First-principles data

Crystal	Symmetry	System	Functional	Remark	Result
WSe₂	-	primary knock-on selenium atom, 2H, 3-fold W-coordinated PKA, 150 atoms, T = 0 K, r2SCAN+rVV10 lattice constants, PKA direction [-1 0.24 0.76 0.03] at 38° to a bond, impact parameter 1.0 Å on the Se atom 3.1 Å ahead, one run, E_PKA = 27.1 eV	HSE06 on r2SCAN geometries	not checked against measurements	highest potential energy of any trajectory frame, referenced to the ideal crystal 21.03 eV
GaN	P63mc	recoiling Ga atom, wurtzite structure, bonded to 4 N, 192-atom cell at 0 K, kicked about 3° off [000-1], 69° from pointing at a bonded neighbour, on a line that passes 0.2 Å from the N atom 3.2 Å ahead, one trajectory after a recoil of 51.4 eV	r2SCAN molecular dynamics	-	ΔE_pot at 57.84 fs (relative to the pristine crystal) 30.15 eV; ΔE_pot at 87.29 fs (relative to the pristine crystal) 35.43 eV; ΔE_pot at 129.34 fs (relative to the pristine crystal) 40.73 eV; ΔE_pot at 194.68 fs (relative to the pristine crystal) 23.18 eV; ΔE_pot at 289.07 fs (relative to the pristine crystal) 24.74 eV; ΔE_pot at 434.8 fs (relative to the pristine crystal) 21.95 eV
Si₂N₂O	-	primary knock-on oxygen atom, sinoite-type, a > b > c, coordinated by 2 Si, 200-atom cell, T = 0 K, initial velocity along [-0.39 1 -0.21], 48° from a bond vector toward a neighbor, aimed to miss the N atom 2.6 Å ahead by 0.6 Å, one run at a recoil energy of 22.6 eV	r2SCAN molecular dynamics	-	ΔE_pot at 312.36 fs (relative to the pristine crystal) 12.90 eV
InP	F-43m, cubic	primary knock-on phosphorus atom, struck atom bonded to 4 In, 15.7 eV transferred, single event, 144 atoms per cell, 0 K, initial momentum along [0.17 -1 0.01], 48° off the direction to a bonded atom, In lying 4.6 Å downrange at a lateral offset of 1.7 Å	HSE06 on r2SCAN geometries	not checked against measurements	highest potential energy of any trajectory frame, referenced to the ideal crystal 12.91 eV
Sb₂Te₃	-	primary knock-on tellurium atom, tetradymite structure, 3-fold coordinated by Sb, 140-atom supercell at 0 K, r2SCAN+rVV10 lattice constants, recoil ~3° from [10-10] and 64° from a bond direction, impact parameter 1.8 Å with the Sb atom 4.9 Å ahead, single trajectory at 8.29 eV recoil energy	DFT-r2SCAN	not checked against measurements	highest potential energy of any trajectory frame, referenced to the ideal crystal 6.25 eV